Simulation summary

| compound | symmetry | system | functional | remark | result |
|---|---|---|---|---|---|
| beta-Si$_{3}$N$_{4}$ | - | complex of a carbon dopant on a silicon site and a carbon dopant on a silicon site (C$_\text{Si}$–C$_\text{Si}$), in its lowest form at each charge | r2SCAN | the pair may not be bound; not checked against measurements | transition level ε(1+/0) measured from the VBM 0.66 eV; d(E$_{T}$ − E$_{V}$)/dp, +1/0 level 33 meV/GPa; pressure derivative of the (+1/0) level depth below the conduction-band minimum -18 meV/GPa |
| diamond cubic Si | - | complex of an oxygen interstitial and tellurium at a substitutional site (O$_\text{i}$–Te$_\text{Si}$), net spin 1 μB at charge +1 and 0 μB at charge 0 | DD-r²SCAN | depends on the cell's size | transition level ε(1+/0) measured from the VBM 1.00 eV; transition level ε(1+/0) measured down from the CBM 0.14 eV |
| HfZrO$_{4}$ | #7 | complex of a vacant oxygen site and a scandium dopant on a hafnium site (Vac$_\text{O}$–Sc$_\text{Hf}$), on the O site with 2 Hf + 1 Zr neighbours at a mean 2.11 Å, net spin 0 μB at charge +1 and 1 μB at charge 0 | DD-r²SCAN | - | transition level ε(1+/0) measured from the VBM 4.42 eV; transition level ε(1+/0) measured down from the CBM 1.92 eV |
| interstitial Ni in amorphous Ga$_{2}$O$_{3}$ | - | mean over cells' lowest sites | r²SCAN+rVV10 on r²SCAN geometries | not checked against measurements; a learned potential made the glass | transition level ε(3+/2+) measured from the VBM 0.01 eV |
| α-GaN | - | complex of the nitrogen self-interstitial and an indium dopant on a gallium site (N$_\text{i}$–In$_\text{Ga}$), net spin 1 μB at charge 0 and 0 μB at charge -1 | DD-r²SCAN | the pair isn't bound at some charges | transition level ε(0/1-) measured from the VBM 2.89 eV; transition level ε(0/1-) measured down from the CBM 0.81 eV |
| B4 ZnO | - | vanadium dopant on a zinc site, in its lowest form at each charge | HSE06 | not checked against measurements | transition level ε(3+/2+) measured from the VBM 0.73 eV; d(E$_{T}$ − E$_{V}$)/dp, +3/+2 level -55 meV/GPa; pressure derivative of the (+3/+2) level depth below the conduction-band minimum 71 meV/GPa |
| corundum (Al$_{2}$O$_{3}$) | - | hydrogen dopant on an oxygen site (H$_\text{O}$) | r²SCAN with HSE06 band edges | the carriers may be the host's own; a charge may not be stable; the host's gap may be too narrow; this method missed its lab check | transition level ε(0/1-) measured from the VBM 7.16 eV; transition level ε(0/1-) measured down from the CBM 0.95 eV |
| HfSiO4 | I41/amd | Ce on Hf's site | DD-RSH-CAM | less sure for a partly filled d or f shell; the carriers may be the host's own; a charge may not be stable; not checked against measurements | transition level ε(1-/2-) measured from the VBM 8.44 eV; transition level ε(1-/2-) measured down from the CBM 0.45 eV |
| cristobalite-like GeSe$_{2}$ | #122 | ruthenium dopant on a germanium site (Ru$_\text{Ge}$) | G0W0 from r²SCAN + r²SCAN+rVV10 relaxation energies | less sure for a partly filled d or f shell; a lower state may be missing; not converged with the cell's size; not checked against measurements | transition level ε(0/1-) measured from the VBM 1.67 eV |
| monoclinic HfO2 | P21/c | vacancy of Hf next to interstitial H, net spin 1 μB at charge -2 and 0 μB at charge -3 | DD-r²SCAN | one charge is never the lowest (negative U) | transition level ε(2-/3-) measured from the VBM 2.08 eV; transition level ε(2-/3-) measured down from the CBM 4.50 eV |
| MgO | #225 | mercury dopant on a magnesium site (Hg$_\text{Mg}$), net spin 0 μB at charge 0 and 1 μB at charge -1 | DD-r²SCAN | - | transition level ε(0/1-) measured from the VBM 6.88 eV; transition level ε(0/1-) measured down from the CBM 1.74 eV |
| 4H-SiC | - | complex of a fluorine dopant on a carbon site and a carbon-on-silicon antisite (F$_\text{C}$–C$_\text{Si}$), on the hexagonal site of Si and the quasi-cubic site of C, and after taking an electron on the hexagonal site of C and the hexagonal site of Si, net spin 1 μB at charge -2 and 0 μB at charge -3, in a metastable form at charge -3 | r2SCAN | one charge is never the lowest (negative U); one charge would lose its carrier to a band; this method missed its lab check | transition level ε(2-/3-) measured from the VBM 2.76 eV; transition level ε(2-/3-) measured down from the CBM -0.15 eV |